[r²SCAN+U] LiCrSiO4 (Imma): shear modulus = 119 GPa, Young's modulus = 296 GPa